First-principles data

With HSE06+BSE, we obtain for TlHSnF6 in P1 a binding energy of the first direct exciton of 1.686 eV, a lowest bright exciton energy of 3.828 eV and a refractive index at λ = 589 nm from the Bethe–Salpeter equation of 1.697.

In the lab, unstrained SiO2 (quartz) shows a refractive index of 1.544 (at 589 nm, uniaxial crystal). In the lab, unstrained SiO2 (α-quartz, P3121) shows an exciton binding energy of 0.6 eV (single crystal, approximate, absorption edge minus first exciton peak). Calculations on SiO2 in P21/c (+1.5% biaxial strain in the (100) plane) with HSE06+BSE yield a binding energy of the first direct exciton of 1.282 eV and a refractive index at λ = 589 nm from the Bethe–Salpeter equation of 1.532.